{"compound": "Ba3Zn8", "space_group": "Immm, no. 71", "method": "r²SCAN", "spectral width of the indefinite-permittivity range [eV]": 0.00, "mean imaginary dielectric constant ε₂ due to interband transitions at wavelengths of 800 to 2500 nm": 43}
{"compound": "Sc3Si5", "space_group": "Fdd2, no. 43", "method": "r²SCAN", "imaginary dielectric function ε_2 (interband only) at 3 eV": 17, "imaginary dielectric function ε_2 (interband only) at 5 eV": 12}
{"compound": "Sr8Bi5Sb", "space_group": "I-4, no. 82", "method": "r2SCAN+rVV10", "intraband plasma frequency [eV]": 1.72, "Fermi-surface rms average of v_F [×10⁵ m/s]": 2.21, "ρλ [×10⁻¹⁶ Ω m²]": 41.6, "lowest plasma frequency ω_p [eV]": 1.70, "largest principal plasma frequency [eV]": 1.73, "figure of merit ρλ along the optimal transport axis [×10⁻¹⁶ Ω m²]": 40.9}
{"compound": "Mn3Nb6O11", "space_group": "P-3m1", "method": "r2SCAN+U", "bulk modulus [GPa]": 195}